Calculated properties

According to DFT (r2SCAN), WRuGe₂(110) surface (Fm3̄m) (4.3 Å thick) (remark: doubtful) has a density of states within about 0.2 eV of the Fermi energy of 0.555 states/eV per atom.
According to hybrid DFT (HSE06), Lu₄Sc₂IrO₁₂ (P1) has a total magnetic moment per atom of 0.16 Bohr magnetons per atom.
According to PET-OMat-S+D3(BJ) (machine-learned potential), Pt_Si (site 4 of 5) in 15R-SiC (R3m) (substitution level 1/35) has a ΔE_sub of 5.06 eV.
According to TASK, InAl₂NAs₂(112̄0) surface (P3m1) (5.8 Å thick) has a computed band gap of 1.48 eV.
At the DFT (LDA) level, Ba₈CaSe₃Te₆ (P31m) shows a cell volume per atom of 37.1 Å3/atom.
According to hybrid DFT (HSE06), VRh₂Ga (I4/mmm) has a computed band gap of 0.00 eV.
According to DFT (PBEsol), Ta₃Mo₃C₄(110) surface (P4mm) (8.8 Å thick) has a work function φ of 4.00 eV.
At the r2SCAN+rVV10 level, Mn_Cu in stannite Cu₂HgGeS₄ (I4̄2m) (substitution level 1/8) shows a ΔE_sub of -0.24 eV.
According to MS0, Mo_W× (next to 6 Nb and 2 W) in Nb₃W₃Mo₂ (R3̄m) (32 atoms per supercell) has a density of states within about 0.4 eV of the Fermi energy of 0.536 states/eV per atom.
At the DFT (r2SCAN) level, Pd_Ru in NdRu₄Sb₁₂ (Im3̄) (doped with 25% palladium) shows a density of states within about 0.4 eV of the Fermi energy of 0.365 states/eV per atom, a spin polarisation of the electronic states near the Fermi level of 60.95 %, a total spin magnetic moment of the cell of 3.922 Bohr magnetons and a maximum site-projected spin moment of 3.736 Bohr magnetons.
At the HISS level, MgCuVO₄ (Cmcm) shows a computed largest Eg near the Fermi energy of 3.422 eV and a computed highest occupied to lowest unoccupied eigenvalue gap of 3.422 eV.
According to DFT (PBEsol), Ag₂Al₂S₂TeSe (P1) (remark: doubtful) has a static dielectric constant ε0 of 9.6.
At the hybrid DFT (HSE06) level, the (100) surface of Rb2PdSSe (Cmc21) (3.7 Å film) shows an ionization potential (IP) of 3.28 eV.
According to MACE-MPA-0 (machine-learned potential), SrPdAl₃(100) surface (I4mm) (10.8 Å thick) has a surface energy per unit area of 0.96 J m⁻².
According to DFT (LDA), a 2D sheet of USb₂O₆ (C2/m) (layer count 1) (remark: doubtful) has a hole effective mass (harmonic mean over directions) of 2.378 mₑ.
At the HISS level, RuPtNi₂ (I4̄m2) shows a computed band gap of 0.00 eV.
At the DFT (r2SCAN) level, Mg4MnPd5 (P4/mmm) (remark: not the ground state) shows a total magnetic moment per atom of 0.46 Bohr magnetons per atom.
At the SevenNet-0 (machine-learned potential) level, Cd₂Zn₃Hg₃S₂Te₆ (C2) shows a polycrystalline transverse sound velocity of 1.347 km/s and a Debye temperature (elastic) of 143.5 K.
At the hybrid DFT (HSE06) level, orthorhombic LuGaO₃(100) surface (8.3 Å thick) shows a computed Eg^dir of 4.022 eV.
According to DFT (PBEsol), Hg_Ag in AgMnBr₃ (C2/m) (doped with 25% mercury) has an a-axis lattice constant of 6.924 Å, a lattice parameter b of 12.06 Å, a c lattice constant of 6.827 Å, a ⟨dNN⟩ (dopant site, 3-fold coordination) of 2.809 Å and a relative change in volume per atom of 2.710 %.
At the optB86b-vdW level, MgCdSTe(112̄0) surface (R3m) (10.8 Å thick) shows an ionization potential (IP) of 5.43 eV.
At the N12-SX level, BaCuSb(112̄0) surface (P6₃/mmc) (4.5 Å thick) shows a CBM depth below vacuum of 1.96 eV.
At the hybrid DFT (HSE06) level, Mg₂HgZn₂Se₅(100) surface (I4̄m2) (6.2 Å thick) shows a computed Eg^dir of 2.266 eV.
According to DFT (r2SCAN), Ni_Ir× in IrNi₅ (P6̄2m) (36 atoms per supercell) has a density of states within about 0.4 eV of the Fermi energy of 1.247 states/eV per atom, a spin polarisation of the electronic states near the Fermi level of -71.15 % and a maximum site-projected spin moment of 0.911 Bohr magnetons.